Simulation summary

PBEsol (partly with r2SCAN force constants) + T-matrix and Boltzmann transport run on rocksalt MgO, Hf_Mg, charge state +1, 1 unpaired electron, free-carrier scattering neglected, defect concentration 1 × 10²⁰ cm⁻³, T = 300 K, RTA (remark: the same calculation in r2SCAN missed its lab check on dopants that give free carriers; the defect's scattering is probably a little low; leaves out scattering by the defect's spin or reorientation; the force constants are rough; sensitive to a small gap between the defect's levels) finished: phonon frequency (below which 50% of the heat is carried) = 7.3 THz, phonon mean free path (below which 50% of the heat is carried) = 14 nm